First-principles data

Ru_2 cluster on a 1T-HfS2 monolayer, lowest form found, unreacted with the surface
functional: r2SCAN+rVV10
remark: this method missed its lab check; a much lower form may have been missed; rests on an intact structure that is metastable against reacting with the surface
per-atom dissociation energy of the supported cluster into isolated adatoms: -0.44 eV
energy to remove one atom from the cluster as an isolated adatom: -0.89 eV
formation energy per atom with respect to bulk metal: 2.58 eV
energy released per atom on forming the adsorbed cluster from free gas-phase atoms (positive if exothermic): 4.09 eV

an adatom of F on free-standing monolayer 2H-WS2
functional: r2SCAN+rVV10+SOC
remark: such values missed their lab check
ε(+/0) − E_v: 0.16 eV
E_c − ε(+/0): 1.56 eV
(+1/0) charge transition level relative to the vacuum level: -5.57 eV
ε(0/-) − E_v: 0.82 eV
E_c − ε(0/-): 0.89 eV
(0/-1) charge transition level relative to the vacuum level: -4.90 eV

InGaZnO4 (amorphous, low density, 5.24 g/cm³), O atom (bonded to 2 In and 1 Zn at 1.92 to 2.13 Å), defect-free, quenched sample 4
functional: HSE06 on r2SCAN geometries
remark: such values missed their lab check; a learned potential made the glass
C_Q(¹⁷O): 6.41 MHz

RhCl3* dissociation to RhCl2* + Cl* on Si-terminated RhSi(011), a MnP-type structure indexed with b < a < c
functional: r2SCAN+rVV10//rev-vdW-DF2
remark: this method puts whole depositions too far uphill
reaction energy with each species adsorbed separately: -0.88 eV

a-Al2O3 with a surface OH coverage of 7.2 per nm², reaction [C2H5O]* + Mo(NtBu)2(NMe2)2 → NMe2* + [C2H5O]Mo(NtBu)2(NMe2) (Mo(NtBu)2(NMe2)2 = bis(tert-butylimido)bis(dimethylamido)molybdenum) at a full inhibitor layer of ethanol (bound by EtOH + OH* → C2H5O* + H2O; 5.4 per nm²), less one molecule per cell,, 1.11 nm² cell
functional: HSE06-D3(BJ)//r2SCAN+rVV10
remark: not checked against measurements; in the adsorbed product the ligand only bridges to the surface; one patch of a glass that a learned potential made; the slab has a lower form
reaction energy with the products still adsorbed, referenced to the separated reactants: 0.34 eV

α-cristobalite SiO2(101) with 4.9 single silanols per nm², C atom (in C4H10Ga; bonded to 2 H, C and Ga; one of 2 alike) of the adsorbed product of the step O-H* + GaEt3 → O-GaEt2* + C2H6, coverage 0.61 per nm²
functional: r2SCAN ΔSCF on r2SCAN+rVV10 geometries
remark: not checked against measurements; the product may have lower forms
core-level C 1s binding-energy shift (relative to C bonded to 2 H, C and Ga in gaseous GaEt3): -0.36 eV
initial-state part of the C 1s shift (relative to C bonded to 2 H, C and Ga in gaseous GaEt3): 0.25 eV
final-state (screening) part of the C 1s shift (relative to C bonded to 2 H, C and Ga in gaseous GaEt3): -0.61 eV

fluorinated wz-ZnO(10-10), 11.9 F nm⁻², reaction Zn(acac)* + F* + Sn(acac)2(g) → Zn(acac)2* + SnF(acac)(g) at a top Zn atom (originally bonded to 4 F and 1 O), 1.34 nm² cell
functional: r2SCAN+rVV10
remark: not checked against measurements; crowded by its periodic images; the surface is metastable, as it has a lower form
ΔE_rxn for the ligand-uptake step: -0.83 eV

Ca/Ge co-substituted wurtzite AlN with cation-site fractions of 8.33% Ca and 8.33% Ge, stress-free, one quasi-random Al40Ca4Ge4N48 cell, single domain
functional: PBEsol
remark: not checked against measurements
stiffness tensor element c11: 326 GPa
stiffness tensor element c12: 126 GPa
stiffness tensor element c13: 107 GPa
stiffness tensor element c33: 306 GPa
stiffness tensor element c44: 94 GPa

H-covered Si0.25Ge0.75(001)-2×1, strained to the lattice of Si (−3.0%), reaction H* + H* → H2(g) (recombinative desorption) at the two atoms of one dimer (Si-H and Si-H), 2.36 nm² cell
functional: r2SCAN+rVV10
remark: this method missed its lab check on barriers; one random arrangement of the alloy
activation energy: 2.67 eV
E_a,rev (from adsorbed products): 0.54 eV

fcc Ag, point defect O(i), in the lowest form on its migration path
functional: PBEsol
remark: this method missed its lab check
isotropic elastic dipole (positive for lattice expansion): 9.5 eV

Pca2₁ ZrO2 with 12.5% Ce on the cation sites, (111) film at +2% biaxial strain, one quasi-random Zr28Ce4O64 cell, single domain, axis 1 the long one and 3 along the polarization as counted from fluorite
functional: r2SCAN+rVV10
frozen-ion piezoelectric stress coefficient e33: 0.62 C/m²
internal-relaxation part of the piezoelectric stress coefficient e33: -2.27 C/m²
clamped-ion elastic modulus C33: 397 GPa

0.25 ML O(hcp)/Ru(0001)-(2×2), O atom (bonded to C, and to Ru of the surface; one of 3 alike) of intact adsorbed tricarbonyl(1,3-cyclohexadiene)ruthenium, coverage 0.99 per nm²
functional: RPBE ΔSCF on r2SCAN+rVV10 geometries
remark: its lab check passed, but had no case like this
O 1s BE (vs. E_F, one-point calibration to experiment): 531.09 eV

CuAu-ordered GaAlAs2 (P-4m2), interstitial Ag, an ordered alloy
functional: DD-RSH-CAM
remark: a lower state may be missing; the guest may have taken a host atom's site; less sure for a partly filled d or f shell; this method missed its lab check
ε(+/-) − E_v: 1.67 eV
E_c − ε(+/-): 0.36 eV

HfSiO4 (I4_1/amd, No. 141), point defect W(i)
functional: HSE06
nearest-neighbor W-O distance (charge state -1): 2.14 Å
nearest-neighbor W-O distance (charge state -2): 2.16 Å
nearest-neighbor W-O distance (charge state -4): 2.17 Å

gaseous Mg(SH), name: (sulfanyl)magnesium
functional: ωB97M-V//ωB97X-D3(BJ)
weight of Mg-centered 3s orbitals in the relaxed anion's excess-electron orbital: 72 %
weight of S-centered 3p orbitals in the relaxed anion's excess-electron orbital: 16 %
weight of the relaxed anion's excess-electron orbital outside the span of the occupied free-atom shells: 10 %
excess-electron orbital RMS radius (optimised anion): 2.5 Å

NiCl2(10-14), reaction Ni(PEt3)2* + 2 Cl* → Ni vacancy + NiCl2(PEt3)2(g) at a top Ni atom (originally bonded to 5 Cl), 1.44 nm² cell
functional: HSE06-D3(BJ)//r2SCAN+rVV10
remark: not checked against measurements; another spin state is close in energy
E_des(etch product): 2.05 eV